According to HSE06 hybrid DFT, the Mg_In⁰ defect in Mg9In4 in No. 87 (39-atom cell) has a density of states within about 0.4 eV of the Fermi level of 0.342 states/eV per atom.

At the HISS level, Fr5HF4 in No. 87 shows a calculated smallest direct gap of 4.781 eV.